DFT results

crystal  system  functional  remark  result
amorphous In-Zn oxide (In:Zn = 1:3)  O atom (bonded to 4 Zn; 3.57 Å from the defect) at an O vacancy (charge +2; the missing O was bonded to 4 Zn; nearest metals Zn at 2.4 Å, Zn at 2.5 Å, Zn at 2.6 Å, Zn at 2.6 Å and Zn at 3.3 Å)  HSE06 on r2SCAN geometries  such values missed their lab check; a learned potential made the glass; includes a lasting rearrangement of the glass  ¹⁷O quadrupolar coupling constant C_Q -1.95 MHz
α-cristobalite SiO2(101) with 4.9 single silanols per nm²  O atom (in C2H8HfInO3; bonded to H and Hf; accepting an H bond from O) of the adsorbed product of the step Hf-O-H* + InMe3 → Hf-O-InMe2* + CH4 (earlier: HfCl4 binds at O-H and loses Cl as HCl, then H2O replaces the grafted group's Cl with OH, releasing HCl (three times)), coverage 0.61 per nm²  r2SCAN+rVV10  the product may have lower forms  length of the O–H bond 0.96 angstrom; length of the O–Hf bond 1.99 angstrom; H···A distance as acceptor A in O–H···A 1.89 angstrom; z coordinate relative to the highest non-hydrogen atom of the slab without adsorbate 1.6 angstrom